{"compound": "Hg6CdZnS4Te2Se2", "space_group": "No. 8", "method": "PBEsol0", "remark": "doubtful: it includes the strain energy of another functional's geometry", "ΔE_mix vs. Imm2 CdHg3S2TeSe and Imm2 ZnHg3S2TeSe [meV/atom]": 1.795}